First-principles data

Formula & Symmetry & Case & Theory & Remark & Overall reaction energy per removed atom [eV] \\
\hline
fluorinated monoclinic HfO2(-111), with 18.3 F per nm² & - & reaction Hf* + 4 F* + 3 HCl(g) → Hf vacancy + HfFCl3(g) + 3 HF(g) at a top Hf atom (originally bonded to 6 F; already out on the surface, 6.3 Å from its lattice site), in a rebuilt form of the surface, 1.31 nm² cell & HSE06-D3(BJ)//r2SCAN+rVV10 & r2SCAN+rVV10 missed its lab check on which materials etch; the surface has many rebuilt forms, and lower ones may exist; the surface is metastable, as it has a lower form & 2.84 \\
amorphous HfOF2 & - & reaction Hf* + 4 F* + 3 H2(g) → Hf vacancy + HfH3F(g) + 3 HF(g) at a top Hf atom (originally bonded to 6 F), 1.39 nm² cell & r2SCAN+rVV10 & this method missed its lab check on which materials etch; one site of one small amorphous model & 9.95 \\
periodic bulk crystal of ZrF$_{4}$ & C2/c & etch reaction ZrF4(s) + 2 CF3COOH(g) → ZrF2(CF3COO)2(g) + 2 HF(g) & r2SCAN+rVV10 & - & 3.03 \\